According to r2SCAN meta-GGA, an additional W atom in porous low-k organosilicate (SiCOH) containing two CH3 groups for every three Si (ground-state site in each structural model, averaged over models) (remark: not checked against measurements; the glass is a bond-switching model) has a (+2/+1) CTL above the VBM of 1.29 eV and a (+1/0) CTL above the VBM of 2.59 eV. At the PBEsol ΔSCF on r2SCAN+rVV10 geometries level, an F atom (bonded to S; one of 5 alike) of intact adsorbed SF6 on clean (0001) surface of β-Si3N4 (surface coverage 0.67 nm⁻²) (remark: not checked against measurements; the surface is metastable, as it has a lower form; at best metastable, as a reacted form is lower; less sure, as electrons probably drifted into a level that the hole pulls down) shows an E_B(F 1s) − E_B(F 1s, F bonded to S in SF6 gas) of -0.85 eV. At the transition-state theory on r2SCAN+rVV10 level, the reaction Ge2H6(g) → Ge2H5* + H* (dissociative adsorption) at the two atoms of the upper terrace's last dimer (bare Si and bare Si) on clean Si(001)-(2×1) with rebonded SB steps (cell cross-section 4.73 nm² parallel to the surface) (remark: this method missed its lab check on barriers; the steps were kept buckled, though a level form with spins is lower in some methods) shows a log10 of the rate coefficient in s⁻¹ for crossing the barrier out of the adsorbed state at 800 °C of 9.9 and a log10 of the rate coefficient in s⁻¹ for crossing the barrier out of the adsorbed state at 1000 °C of 10.2. At the dielectric-dependent r2SCAN hybrid on r2SCAN geometries level, He interstitial at the perfect screw (0°) dislocation in Ge (Fd-3m, #227) (Burgers vector 1/2⟨110⟩, line along ⟨110⟩, core structure: glide set, reconstructed with a double period, one defect per 16.1 Å of line) (remark: the same calculation in r2SCAN missed its lab check in Si; the clean core has a lower form, which was corrected for; an electronic state is unsure) shows a segregation energy to the dislocation for charge state 0, sign chosen so that positive means attraction of 0.52 eV. According to HISS, Ru on Cd's site in zinc-blende CdTe (F-43m) (net spin 0 μB at charge +2 and 1 μB at charge +1) (remark: such barriers missed their lab check, and real ones can be far lower) has a Marcus electron-capture barrier, q = +2 of 1.38 eV, a hole capture barrier E_b (classical, CCD, initial charge state q = +1) of 0.04 eV and a hole capture barrier from Marcus theory (initial charge state +1) of 0.04 eV. At the r2SCAN+rVV10 level, the reaction Si-O + HBr → Si-Br + H-O of one molecule with one Si-O bond in amorphous Si42C10O64 cell representing H-free SiOC with 9 at.% C (for one 1.67 Å Si–O bond selected for low product energy, attacked Si coordinated by 4 O, leaving O by 2 Si, Si–O–Si angle 133°) (remark: not checked against measurements; the glass is a bond-switching model) shows a pre-reactive complex energy relative to the separated reactants (free molecule and empty glass) of -0.54 eV. According to rev-vdW-DF2, the Si-terminated HfSi(210) slab with SiI2CH3 adsorbed (bulk axes b < c < a) (remark: this method missed its lab check) has an E_form using CH4, SiH4, HI and H2 gases as references of -3.46 eV. At the RPBE ΔSCF on r2SCAN+rVV10 geometries level, a C atom (bonded to H, O and 2 C) of intact adsorbed iPrOH on uncovered (111) face of platinum (surface coverage 0.94 nm⁻²) (remark: not checked against measurements) shows a core-level C 1s binding-energy shift (relative to C bonded to H, O and 2 C in gaseous iPrOH, after adding the adsorbate-free surface's work function) of -0.93 eV. At the rev-vdW-DF2 level, a bilayer of ZrSSe (Se-Zr-S from the bottom) on SnSe2 in AbC CaB stacking (sites lettered from the bottom, anions in capitals, strained to a common lattice) (remark: not checked against measurements) shows a potential step ΔV (upper minus lower vacuum) of -60.3 mV. According to rev-vdW-DF2, additional H adatom on Al/Ni-terminated NiAl(110) already covered with 8.5 H per nm² (1.64 nm² of surface per periodic cell) has a smallest bond length between H of the adsorbate and Ni of the surface of 1.62 angstrom and a smallest bond length between H of the adsorbate and Al of the surface of 1.80 angstrom. According to r2SCAN+rVV10, initially clean ZrN(100) after adsorption of 14.3 S atoms per nm² (simulation cell with a 0.84 nm² cross-section parallel to the surface) (remark: a rebuilt layer, which a real surface needn't reach; its electronic state is in doubt; the slab may be too thin) has a broken back-bond count per simulation cell of 40. According to r2SCAN meta-GGA, W replacing Si at the (101) twin boundary in NiSi with the MnP structure (one solute per 1.01 nm² of boundary area) (remark: not checked against measurements; the fracture surfaces are metastable; may depend strongly on the coverage) has a solute-induced change in the work of separation per solute atom in the Rice-Wang model, solute staying where cleavage leaves it (negative = embrittling) of 0.34 eV, a change in work of separation per unit area (solute left in its as-cleaved position) of 0.05 J m⁻² and an E(solute at its as-cleaved free-surface site) − E(solute substituted in bulk NiSi) of -1.05 eV.